Computed values

Sr3As2 (space group R-3c)
functional: SCAN
formation enthalpy: -1.23 eV/atom
measured: Sr3As2 (phase not stated): formation enthalpy = -147.3 kcal/mol (298 K)

LiN₃OY₂Zr (space group R3m)
functional: r²SCAN+rVV10
crystallographic density D_x: 5.21 g/cm3
formation energy with respect to competing phases: 40 meV/atom
cohesive energy: 6.38 eV/atom

Cu₃Ni₄O₇ (space group P1)
functional: r²SCAN+U
crystallographic density D_x: 6.81 g/cm3
formation energy with respect to competing phases: 69 meV/atom

CuN₂Nb (space group R3̄m)
functional: r²SCAN+rVV10
crystallographic density D_x: 6.23 g/cm3
cohesive energy: 5.74 eV/atom

F₈SeSi (space group P2₁2₁2₁)
functional: r²SCAN+rVV10
volume: 13.3 Å³/atom

GeSi2Se6 (space group P-31m)
functional: r²SCAN+rVV10
theoretical smallest direct gap: 0.82 eV

BiInS2 (space group P21/m)
functional: HSE06 with spin-orbit coupling
HSE06 band gap reduction due to spin-orbit coupling: 0.00 eV

InMoO₄Zn (space group Imma)
functional: r²SCAN+U
crystallographic density D_x: 6.52 g/cm3
formation energy with respect to competing phases: 61 meV/atom

Zn2MnSnO6 (space group P-31c)
functional: r²SCAN+U+rVV10
magnetization M: 0.00 μB per atom

Al₂Ni (space group P6̄2m)
functional: r²SCAN
crystallographic density D_x: 4.76 g/cm3
formation energy with respect to competing phases: 96 meV/atom
cohesive energy: 4.39 eV/atom
electronic density of states at the Fermi level N(E_F): 0.36 per eV per atom

GeLa₂O₆Sr (space group C2/m), spin-restricted
functional: r²SCAN+U
crystallographic density D_x: 6.34 g/cm3

GaPd₆Sb₂ (space group P6̄2m)
functional: r²SCAN
bulk modulus B: 145 GPa

CoSbF6 (space group P21)
functional: r²SCAN+U+rVV10
crystallographic density D_x: 4.50 g/cm3
formation energy with respect to competing phases: 32 meV/atom

Mn2WO4 (space group Fd-3m)
functional: r²SCAN+U
largest atom-resolved magnetic moment: 4.22 μ_B
magnetisation μ_0M: 1.09 T
min(E_non-FM) − E_FM: -83 meV per magnetic atom

Ca₄H₁₄Mg₃ (space group P6̄2m), (213̄1)-oriented surface
functional: r²SCAN
γ_surf: 0.70 J/m2

Ag₃O₄PdY (space group Pnma)
functional: HSE
magnetization M: 0.00 μB per atom